[DFT (PBEsol)] NbPt6Ni2(100) surface (C2/m), t_film = 5.5 Å: work function = 5.23 eV
[SOGGA] Ti5Ru3, (110) film, about 9 Å thick, with Ni for the outermost Ru: work function = 4.00 eV
[r2SCAN meta-GGA] Ti2Mo3 (R-3m), (11-20) surface, 6.6 Å film: work function = 4.66 eV
[HISS+SOC] BaMgAuGa2 (Imm2), (100) surface, 6.7 Å film: work function = 3.14 eV
[r2SCAN meta-GGA] LuSn2 (Cmcm), (001) surface, 6.4 Å film: work function = 4.05 eV
[HSE06 hybrid DFT] BaRuIrAs2, slab cut parallel to the (100) plane, ~8 Å thick, outermost Ru replaced by Rh (remark: doubtful): work function = 4.16 eV
[HSE06 hybrid DFT] YZrP2(10-10) surface (R-3m), t_film = 7.7 Å: work function = 3.83 eV
[r2SCAN meta-GGA] Ru2Rh3Pt4(100) surface (C2/m), t_film = 16.4 Å: work function = 5.03 eV
[HSEsol] PdCuSn (I4/mmm), (001) surface, 20.3 Å film: work function = 4.59 eV
[HSE06 hybrid DFT] InCu3Au4Sn4(100) surface (C2/m), t_film = 13.2 Å: work function = 4.48 eV
[HSE06 hybrid DFT] Ba2Pt6GeAs(11-20) surface (R-3m), t_film = 10.0 Å: work function = 4.25 eV
[HSE06 hybrid DFT] Zr2Co2Sn(101) surface (P4/mbm), t_film = 11.9 Å: work function = 3.54 eV